Computed values

At the optB88-vdW//r2SCAN+rVV10 level, tetrakis(dimethylamido)hafnium adsorbed on a full inhibitor layer of dichlorodimethylsilane (bound by SiMe2Cl2 + H* → SiC2H6Cl* + HCl; 2.8 per nm²) on amorphous SiO2 with 4.1 OH per nm² (1.45 nm² cell) (remark: not checked against measurements; one patch of a glass that a learned potential made; the slab has a lower form) shows an energy of molecular adsorption, with negative values meaning bound of -0.93 eV.